DFT results

* AuAsO4 in C2/c, (10-1) surface, ending in O over O and AuAs: r2SCAN E − E_VBM of occupied surface states 0.20 eV, isotropic part of the surface stress tensor (positive for tension) -1.1 N/m
* orthorhombic Ba2Y3Si2O8F5 in Pba2, (100) face, outermost layer F, subsurface O: r2SCAN E − E_VBM of occupied surface states 1.11 eV, unoccupied surface-state position below the conduction band edge 0.28 eV, isotropic part of the surface stress tensor (positive for tension) 1.2 N/m
* hexagonal La3AgGeS7 in P63, (11-20) face, outermost layer a half-occupied layer of Ag2Ge2S2, subsurface S: r2SCAN E − E_VBM of occupied surface states 0.38 eV, isotropic part of the surface stress tensor (positive for tension) 1.1 N/m
* tetragonal Sr4CaO5 in I4/m, (310) face, outermost layer Sr4CaO5, subsurface Sr4CaO5: r2SCAN E − E_VBM of occupied surface states 0.24 eV, unoccupied surface-state position below the conduction band edge 0.61 eV, isotropic part of the surface stress tensor (positive for tension) 1.8 N/m